Calculated properties

| Crystal | Case | Functional | Wiberg bond order from Pt to Cl | Lowest Wiberg bond order from Pt to hydroxide | Highest Wiberg bond order from Pt to hydroxide |
|---|---|---|---|---|---|
| [PtCl(OH)3]2− in water | square planar, S = 0 | ωB97M-V/SMD//B3LYP-D4 with no outer waters | 0.42 | 0.42 | 0.44 |